Compound  Symmetry  Case  Functional  Remark  Result
Mo2TiReTe8  #25  +3.38% shear strain between [100] and [010]  optB86b-vdW  -  density of states within about 0.4 eV of the Fermi level 0.609 states/eV per atom
ReW2TaS8  #187  -  TPSS  -  density of states within about 0.4 eV of the Fermi level 0.348 states/eV per atom; spin polarisation near the Fermi level 16.97 %; largest spin moment on one atom 0.404 μB
Co4RuSi10  #12  -  PBE  -  density of states within about 0.4 eV of the Fermi level 0.348 states/eV per atom
ordered Ta0.5Nb0.5N  #187  -  PBE  -  density of states within about 0.4 eV of the Fermi level 0.092 states/eV per atom; energy relative to the Imm2 order -0.428 meV/atom
Pt10PbSnSi2  Pmmm  +3.6% shear strain between [100] and [010]  PBE  -  density of states within about 0.4 eV of the Fermi level 0.222 states/eV per atom
Al8N5P3  #156  -  LDA  -  density of states within about 0.4 eV of the Fermi level 0.061 states/eV per atom
Sn3CuAu2  #164  +1% uniaxial strain along [1-100]  r2SCAN  -  density of states within about 0.4 eV of the Fermi level 0.325 states/eV per atom
SnGeSi  #25  -0.75% uniaxial strain along [001]  r2SCAN  -  density of states within about 0.4 eV of the Fermi level 0.070 states/eV per atom; energy relative to the unstrained cell 0.415 meV/atom; uniaxial stress, positive in tension -0.633 GPa
Pd3Co4Fe7  #123  on the lattice of Fe7Co4Ni3  r2SCAN  -  density of states within about 0.4 eV of the Fermi level 0.534 states/eV per atom; spin polarisation near the Fermi level -56.34 %; largest spin moment on one atom 3.210 μB
Ti2NbHf3C6  #12  -0.5% biaxial strain in the (001) plane  PBE  -  density of states within about 0.4 eV of the Fermi level 0.202 states/eV per atom; energy relative to the unstrained cell 1.039 meV/atom; mean in-plane stress, positive in tension -2.798 GPa
HfTi4V2N7  R3m  -0.75% biaxial strain in the (0001) plane  PBEsol  -  density of states within about 0.4 eV of the Fermi level 0.490 states/eV per atom; energy relative to the unstrained cell 1.744 meV/atom; mean in-plane stress, positive in tension -4.013 GPa
Bi3Ba2KO9  #164  on the lattice of KBa2Nb3O9  WC  -  density of states within about 0.4 eV of the Fermi level 0.083 states/eV per atom
Si3C2Ge  Cm  -0.75% biaxial strain in the (001) plane  r2SCAN  -  density of states within about 0.4 eV of the Fermi level 0.127 states/eV per atom; energy relative to the unstrained cell 1.089 meV/atom; mean in-plane stress, positive in tension -1.705 GPa
W2MoN3  Imm2  +1.2% biaxial strain in the (001) plane  r2SCAN  -  density of states within about 0.4 eV of the Fermi level 0.536 states/eV per atom; energy relative to the unstrained cell 6.728 meV/atom; mean in-plane stress, positive in tension 8.887 GPa
Cu2CdSnO4  P312  -  PBEsol  -  density of states within about 0.4 eV of the Fermi level 0.170 states/eV per atom
ordered W0.75Mo0.25Ge0.75Si1.25  #99  +1.2% biaxial strain in the (001) plane  WC  -  density of states within about 0.4 eV of the Fermi level 0.161 states/eV per atom
CoNi2B3  Amm2  -  r2SCAN  -  density of states within about 0.4 eV of the Fermi level 0.362 states/eV per atom
WMo2TaSe8  P-6m2  -  LDA  doubtful  density of states within about 0.4 eV of the Fermi level 0.195 states/eV per atom
IrPt3Si4  #8  -  vdW-DF2  -  density of states within about 0.4 eV of the Fermi level 0.233 states/eV per atom
HfAuGa  P-6m2  -  PW91  -  density of states within about 0.4 eV of the Fermi level 0.480 states/eV per atom
ZrCo6SiGe5  #183  -  PBE  -  density of states within about 0.4 eV of the Fermi level 0.737 states/eV per atom
ReMo2TaS8  #10  -  rev-vdW-DF2  -  density of states within about 0.4 eV of the Fermi level 0.554 states/eV per atom
ordered SnS1.75Te0.25  #156  +1.5% biaxial strain in the (0001) plane  r2SCAN+D3(BJ)  -  density of states within about 0.4 eV of the Fermi level 0.117 states/eV per atom; energy relative to the unstrained cell 4.719 meV/atom; mean in-plane stress, positive in tension 2.079 GPa
NiRh2O4  Fd-3m  -  r2SCAN  not the ground state  density of states within about 0.4 eV of the Fermi level 0.584 states/eV per atom; largest spin moment on one atom 1.483 μB